DFT results

| Formula | Symmetry | Case | Method | Remark | Result |
|---|---|---|---|---|---|
| InN | F-43m | (110) surface, 7.1 Å film | DFT (r2SCAN) | doubtful: it includes the strain energy of another functional's geometry | specific surface energy 1.53 J/m^2 |
| ordered LiMg0.75Cd0.25 | R-3m, #166 | - | DFT (LDA) | - | cell parameter a 4.659 Å; lattice parameter c 22.89 Å |